Simulation summary

HSE06 gives Mo2S2SeTe (P3m1) (-2% uniaxial strain along [11-20]) a computed E<sub>gap</sub> of 0.63 eV. rigid-ion Morse (force field) predicts that Ba2ZrTiO6 (P4/mmm) (-3% uniaxial strain along [110]) has a strain energy E<sub>s</sub> of 9.076 meV/atom and a uniaxial normal stress (compression negative) of -7.367 GPa. PBE+U gives NiYSrO<sub>4</sub> (Pnma, #62) a net spin moment of 0.14 μB/atom. PBEsol gives a sheet of BiSbI6 (+1.6% biaxial strain in its plane) (remark: without LO-TO splitting) a highest-frequency Γ mode without LO–TO splitting of 164 cm⁻¹. PBE predicts that ordered YTa<sub>0.5</sub>Nb<sub>0.5</sub>O<sub>4</sub> (C2, #5) has an electron effective mass m* of 3.41 m_0. WC gives LuAlO3 (C2/m) a heat of formation of -3.24 eV atom⁻¹. PET-OMat-S (machine-learned potential) gives GeSi2N4 (P21/m) (-1.5% biaxial strain in the (001) plane) a V/N of 11.1 Å^3/atom. PBEsol predicts that MnVP2 (P-3m1) has a heat of formation of -0.75 eV atom⁻¹.